Calculated properties

Calculations on triclinic AlCrVO<sub>7</sub> (#1) with r2SCAN+U yield a density of 3.23 g/cm³ and an energy above competing phases of 29 meV/atom. With DFT (r2SCAN), we obtain for cubic LuTaRu<sub>6</sub>B (#216) a formation energy of -0.3 eV per atom.